PbSi₄C₅ (P3m1, #156) by DFT-r2SCAN => formation energy per atom 0.2 eV atom⁻¹
TiSn₃O₈ (Immm, #71) by MACE-MPA-0+D3(BJ) (machine-learned potential) => formation energy per atom -2.2 eV atom⁻¹
Y₂ScGaN (P4/mmm, #123) by DFT-PBEsol => formation energy per atom -1.1 eV atom⁻¹
SnGeSSe₃ (P3m1, #156) by optB88-vdW => formation energy per atom -0.2 eV atom⁻¹
Ti₂AgNiAl₂ (P-6m2, #187) by LAK (remark: doubtful: it includes the strain energy of another functional's geometry) => formation energy per atom -0.2 eV atom⁻¹
NaGaSi (P4/nmm, #129) by WC => formation energy per atom -0.1 eV atom⁻¹
SrPAs (Cmcm, #63) by DFT-r2SCAN (remark: doubtful: it includes the strain energy of another functional's geometry) => formation energy per atom -0.7 eV atom⁻¹
ScNbP₂ (R3m, #160) by DFT-r2SCAN => formation energy per atom -1.4 eV atom⁻¹
CaYCuAl (F-43m, #216) by DFT-PBEsol => formation energy per atom -0.2 eV atom⁻¹
Ba2InAsO6 (Fm-3m) by DFT-r2SCAN => formation energy per atom -2.3 eV atom⁻¹
LaTaNbCu₂ (I-4m2, #119) by DFT (LDA) (remark: doubtful: it includes the strain energy of another functional's geometry) => formation energy per atom 0.2 eV atom⁻¹
Li₂CaMgBr₆ (R3, #146) by r2SCAN+D3(BJ) (remark: doubtful: it includes the strain energy of another functional's geometry) => formation energy per atom -2.1 eV atom⁻¹